Calculated properties

calcium lanthanum silver selenide CaLaAgSe3 in Pnma, orthorhombic, (012) surface plane by r2SCAN → γ_surf 0.65 J m-2
thallium vanadium chloride TlVCl6 in C2/c, monoclinic, (101) surface plane by r2SCAN+rVV10 → γ_surf 0.22 J m-2
AlSnF5 in P21/c, (11-1) surface by r2SCAN → γ_surf 0.42 J m-2
Ge1 O8 Pd3 in R-3m, rhombohedral, (0001) surface plane by r2SCAN → γ_surf 1.47 J m-2